First-principles data

rutile TiO2 [P42/mnm], Cu on Ti's site, net spin 1 μB at charge -2 and 0 μB at charge -3 / HSE06 hybrid DFT (remark: depends on the cell's size; such energies were too low in their lab check) / vertical optical ionization energy, electron to the conduction band, initial charge state -3 1.29 eV
bixbyite In₂O₃, missing O atom neighboring a missing In atom (v_O–v_In), In site type: 6 × O at mean 2.19 Å, spin polarization 2 μB at q = +3 and 1 μB at q = +2 / r2SCAN meta-GGA (remark: the same atoms are lower as another defect; one charge would lose its carrier to a band; the host also self-traps holes; such energies were too low in their lab check) / vertical valence-band-to-defect transition energy, initial charge +3 0.44 eV
beta-Ga₂O₃, missing O atom neighboring S incorporated on the O sublattice (v_O–S_O), 3-fold Ga-coordinated O site (mean distance 1.91 Å) and 4-fold Ga-coordinated O site (mean distance 2.01 Å), total magnetic moment 1 μB for q = +3 and 0 μB for q = +2 / r2SCAN meta-GGA (remark: one charge is never the lowest (negative U); the same atoms are lower as another defect; the pair isn't bound at some charges; one charge would lose its carrier to a band; the host also self-traps holes; such energies were too low in their lab check) / vertical valence-band-to-defect transition energy, initial charge +3 0.91 eV
m-HfO₂, Li interstitial neighboring Sr incorporated on the Hf sublattice (Liᵢ–Sr_Hf), spin-polarized, total moment 1 μB at charge state +2 and 0 μB at charge state +1 / HISS (remark: the host also self-traps holes; such values missed their lab check) / vertical valence-band-to-defect transition energy, initial charge +2 2.35 eV
corundum (Al₂O₃), Pt incorporated on the Al sublattice (Pt_Al), spin-polarized, total moment 1 μB at charge state -4 and 0 μB at charge state -5 / HSE06 hybrid DFT (remark: it has rearranged away from the named sites; one charge is never the lowest (negative U); the same atoms are lower as another defect; an unsure charge correction; such energies were too low in their lab check) / vertical optical ionization energy, electron to the conduction band, initial charge state -5 3.30 eV / E_em for hole capture at q = -5 (vertical, if radiative) 4.81 eV
cubic Y2O3 [Ia-3], Ni on Y's site, on the Y site with 6 O neighbours at a mean 2.28 Å, net spin 2 μB at charge -1 and 1 μB at charge -2, in a metastable form at charge -1 / r2SCAN meta-GGA (remark: such energies were too low in their lab check) / vertical optical ionization energy, electron to the conduction band, initial charge state -2 2.62 eV
hexagonal La₂O₃, Ge incorporated on the La sublattice (Ge_La), spin-polarized, total moment 0 μB at charge state +1 and 1 μB at charge state 0 / HSE06 hybrid DFT (remark: one charge is never the lowest (negative U); such energies were too low in their lab check) / vertical optical ionization energy, electron to the conduction band, initial charge state 0 3.22 eV
wurtzite GaN [P6₃mc, hexagonal], F interstitial neighboring Li incorporated on the Ga sublattice (Fᵢ–Li_Ga), spin-polarized, total moment 1 μB at charge state -2 and 0 μB at charge state -3 / r2SCAN meta-GGA (remark: the pair isn't bound at some charges; such energies were too low in their lab check) / vertical optical ionization energy, electron to the conduction band, initial charge state -3 1.23 eV / E_em for hole capture at q = -3 (vertical, if radiative) 1.13 eV
ZrSiO4 [I41/amd], vacancy of O, net spin 1 μB at charge -1 and 0 μB at charge -2, in a metastable form at charge -1 / r2SCAN meta-GGA (remark: the spin is unsure; a lower electronic state was found; such energies were too low in their lab check) / vertical optical ionization energy, electron to the conduction band, initial charge state -2 0.98 eV / E_em for hole capture at q = -2 (vertical, if radiative) 4.25 eV
baddeleyite (ZrO₂), Ba incorporated on the Zr sublattice (Ba_Zr), spin-polarized, total moment 2 μB at charge state +2 and 1 μB at charge state +1 / HISS (remark: the same atoms are lower as another defect; the host also self-traps holes; such values missed their lab check) / vertical valence-band-to-defect transition energy, initial charge +2 2.62 eV
β-Si₃N₄, O incorporated on the N sublattice neighboring B incorporated on the Si sublattice (O_N–B_Si), N site type: 3 × Si at mean 1.73 Å, spin polarization 0 μB at q = 0 and 1 μB at q = -1 / DD-r2SCAN (remark: one charge is never the lowest (negative U); such values missed their lab check) / vertical optical ionization energy, electron to the conduction band, initial charge state -1 2.43 eV / E_em for hole capture at q = -1 (vertical, if radiative) 4.52 eV
zincblende GaP, Pt incorporated on the Ga sublattice (Pt_Ga), spin-polarized, total moment 1 μB at charge state -2 and 0 μB at charge state -3 / HISS (remark: such values missed their lab check) / vertical optical ionization energy, electron to the conduction band, initial charge state -3 0.34 eV / E_em for hole capture at q = -3 (vertical, if radiative) 2.20 eV
wurtzite ZnO [P6₃mc, hexagonal], missing O atom neighboring Ga incorporated on the Zn sublattice (v_O–Ga_Zn), spin magnetic moments of 0 and 1 μB in charge states +3 and +2, respectively, metastable in charge state +3 / HISS (remark: one charge is never the lowest (negative U); the pair isn't bound at some charges; such values missed their lab check) / vertical optical ionization energy, electron to the conduction band, initial charge state +2 3.17 eV / E_em for hole capture at q = +2 (vertical, if radiative) 0.29 eV
4H-SiC, F incorporated on the C sublattice neighboring a C antisite on the Si site (F_C–C_Si), at the h site of Si and the k site of C, spin moment 1 μB in charge state 0 and 0 μB in charge state -1 / r2SCAN meta-GGA (remark: such energies were too low in their lab check) / vertical optical ionization energy, electron to the conduction band, initial charge state -1 0.71 eV / E_em for hole capture at q = -1 (vertical, if radiative) 1.90 eV
Si-I, C interstitial neighboring a substitutional N atom (Cᵢ–N_Si), spin-polarized, total moment 1 μB at charge state 0 and 0 μB at charge state -1 / DD-r2SCAN (remark: such values missed their lab check) / vertical optical ionization energy, electron to the conduction band, initial charge state -1 0.34 eV / E_em for hole capture at q = -1 (vertical, if radiative) 0.81 eV / vertical valence-band-to-defect transition energy, initial charge 0 1.13 eV
Si2N2O [Cmc21], P on Si's site, net spin 0 μB at charge -1 and 1 μB at charge -2 / DD-r2SCAN (remark: it has rearranged away from the named sites; one charge is never the lowest (negative U); such values missed their lab check) / vertical optical ionization energy, electron to the conduction band, initial charge state -2 3.52 eV / E_em for hole capture at q = -2 (vertical, if radiative) 4.53 eV